First-principles data

r2SCAN+U, at 0 K, by one route run on Bi₈Fe₅Cr₃O₂₄ (P1) finished: spontaneous polarisation = 94.6 μC/cm²
Boltzmann equation in PET-MAD, on a structure that the potential relaxed and DFT didn't run on Ag₂RhIrO₄ (P3̄1m), temperature: 300, grain: 50 finished: mean lattice thermal conductivity at 300 K by the Boltzmann equation in a learned potential = 26.45 W/(m K), lattice thermal conductivity in its best direction at 300 K by the Boltzmann equation in a learned potential = 30.51 W/(m K), lattice thermal conductivity in its worst direction at 300 K by the Boltzmann equation in a learned potential = 18.34 W/(m K), ratio of the best direction's lattice thermal conductivity to the worst's at 300 K by the Boltzmann equation in a learned potential = 1.66, mean lattice thermal conductivity with one isotope of each element at 300 K by the Boltzmann equation in a learned potential = 26.81 W/(m K), mean width of the phonons, as a share of their frequency, at 300 K by the Boltzmann equation in a learned potential = 1.88 %
B3LYP run on NaLiAlBTe₄ (I4̄) finished: calculated least direct gap = 3.47 eV, calculated band gap with spin-orbit coupling = 2.89 eV, density = 4.09 g/cm³, energy above competing phases = 112 meV/atom
DFT-r2SCAN run on TiSn3Ge4O16 (P2) finished: shear modulus = 112 GPa, Young's modulus = 289 GPa
DFT-HSE06 run on LaScSi₂O₄N₂ (C2/c) finished: calculated least direct gap = 5.17 eV, calculated band gap with spin-orbit coupling = 4.84 eV, density = 4.59 g/cm³, energy above competing phases = 15 meV/atom
r2SCAN+rVV10 with the gap of HSE06, with independent particles run on Rb2NaIn3Te6 (Fmmm) finished: film's extinction coefficient k at 248 nm = 1.56, film's refractive index n at 248 nm = 2.83
DFT-r2SCAN run on Li₂Hf₆CON₆ (Fm3̄m) finished: density = 11.13 g/cm³, energy above competing phases = 156 meV/atom, cohesive energy = 6.78 eV/atom, states at Fermi level = 0.12 per eV per atom
DFT-r2SCAN run on K₃GaI₆ (Cmc2₁) finished: energy of formation = -1.22 eV per atom
DFT-r2SCAN run on LiNbO₂F₂ (P2₁), (100) slab finished: surface energy = 0.50 J/m²
r2SCAN+rVV10 run on Ba₄InO (Cmcm) finished: energy of formation = -1.17 eV per atom
DFT-PBEsol run on HfTiNb₂ (F4̄3m) finished: bulk modulus = 141 GPa
r2SCAN+rVV10 run on Zn₂Ga₁₀SiAs₂Te₁₃ (P1) finished: density = 5.44 g/cm³, cohesive energy = 3.14 eV/atom
DFT-HSE06 run on bismuth scandate (R3c) finished: energy of formation = -2.39 eV per atom
DFT-r2SCAN run on RbBiF4 (Pnma) finished: density = 6.41 g/cm³, energy above competing phases = -8 meV/atom, cohesive energy = 3.87 eV/atom [lab value: RbBiF4 (Fm-3m): density 6.3 g/cm³]
optB86b-vdW run on ReB2-type tungsten diboride finished: energy of formation = -0.37 eV per atom
DFT-r2SCAN run on Ca2GaAlO5 (Ima2) finished: bulk modulus = 150 GPa
DFT-PBEsol run on Cs₂Na₂Se (R3̄m) finished: energy of formation = -0.58 eV per atom
DFT-r2SCAN run on Ca₂ScN₂ (P3̄m1), spin-orbit: if heavy finished: resistivity at 300 K of a square wire 8 nm wide in r2SCAN, with any correction for spin-orbit coupling = 24.0 μΩ cm, product of density and phonon-limited resistivity at 300 K = 17.5 μΩ cm g/cm³
r2SCAN+U run on Ag₄Mn₃O₈ (R3̄m) finished: bulk modulus = 140 GPa
DFT-r2SCAN run on CaPr₂YZn₂ (P4mm) finished: bulk modulus = 37 GPa
DFT-r2SCAN run on CuZnS₂ (P3m1) finished: width of the clear window above the lowest plasmon = 0.15 eV, width of the hyperbolic range of photon energy = 0.05 eV, chroma C* = 20, lightness L* = 30, redness a* = 18, yellowness b* = -9
r2SCAN with the gap of HSE06, with independent particles run on SnGeO2 (P4mm) finished: film's extinction coefficient k at 248 nm = 1.60, film's refractive index n at 248 nm = 2.64
r2SCAN+rVV10 run on Ag2Ga2Te3Se (C2) finished: lattice thermal conductivity in its best direction at 300 K by the Boltzmann equation in r2SCAN = 1.11 W/(m K)
DFT-HSE06 run on ScHO (Pnma) finished: energy of formation = -2.32 eV per atom